Computed values

## Ga₄Al₂P₅N (C2, monoclinic)
r2SCAN meta-GGA results
calculated widest band gap in the vicinity of the Fermi level: 1.320 eV
calculated gap between the highest occupied and lowest unoccupied levels: 1.320 eV